| Crystal | Symmetry | Method | Result |
|---|---|---|---|
| TiCoRuGe | F-43m | r²SCAN | ε2 at 0.5 eV excluding the intraband (Drude) term 31; ε2 at 0.75 eV excluding the intraband (Drude) term 17; ε2 at 1 eV excluding the intraband (Drude) term 5.8; ε2 at 1.25 eV excluding the intraband (Drude) term 11; ε2 at 1.5 eV excluding the intraband (Drude) term 18; ε2 at 2 eV excluding the intraband (Drude) term 11 |
| Rb2Zn(H2P2O7)2·2H2O | P-1 | r²SCAN | electron band mass 0.51 m_e |
| Sr2Pd4CuSi3 | P-4m2 | r²SCAN | C11 148 GPa; C12 69.7 GPa; C13 92.7 GPa; C33 138 GPa; C44 41.5 GPa; C66 21.0 GPa |
| Sc2MgTi | P4/mmm | r²SCAN | occupation n_3d per Sc atom 2.0; normalized first moment of the occupied Sc 3d projected density of states about EF -1.01 eV; occupation n_3d per Ti atom 2.9; normalized first moment of the occupied Ti 3d projected density of states about EF -0.92 eV |
| Sr3S2Cl2 | C2/m | r2SCAN+rVV10 | hull distance 94 meV atom⁻¹; cohesive energy (E_coh) 4.67 eV per atom; mass per unit volume 3.00 g/cm³ |
| SrYbH2Cl2 | P4mm | HSE06 | calculated bandgap 2.64 eV |
| C16H16FNO3 | P2_1 | r2SCAN+rVV10 | density of states effective mass for electrons 13 m_e; electron effective density of states (Nc) at room temperature 1.2e+21 cm^-3; energy separation to the next conduction band 0.00 eV; effective mass (holes) 12 m_e; density of states effective mass of holes 8.5 m_e; valence-band effective DOS at room temperature 6.3e+20 cm^-3 |
| La2Ir4SnGe3 | P-4m2 | r²SCAN | average La Bader charge 1.64 e; average Ir Bader charge -1.14 e; average Sn Bader charge 0.60 e; average Ge Bader charge 0.23 e |
| Y3ScAs4 | Cmmm | r²SCAN | reflectance (λ = 450 nm) 37 %; reflectance (λ = 550 nm) 38 %; reflectance (λ = 633 nm) 39 %; reflectance (λ = 650 nm) 39 % |
| Sc8P3Te3S | R-3m | r²SCAN | absorption cross section per particle volume (C_abs/V) for a small sphere immersed in water, 400 to 700 nm 16 μm²/μm³; absorption cross section per particle volume (C_abs/V) for a small sphere immersed in water, 700 to 1350 nm 11 μm²/μm³ |
| MgPdPt | P63/mmc | r²SCAN | unscreened free-electron (Drude) plasma energy 4.33 eV; minimum principal-axis bare plasma energy ħω_p,min 3.79 eV; −Re(ε)/Im(ε) at a wavelength of 633 nm 0.15; fraction of incident sunlight absorbed by an opaque specimen 38 %; T_vis of a 10 nm film 25 %; spectral width of the hyperbolic regime 0.00 eV |
| KSb3O4Cl2 | Amm2 | r²SCAN | hull distance 44 meV atom⁻¹; cohesive energy (E_coh) 3.75 eV per atom; mass per unit volume 4.86 g/cm³; DFT+SOC formation energy -1.491 eV per atom |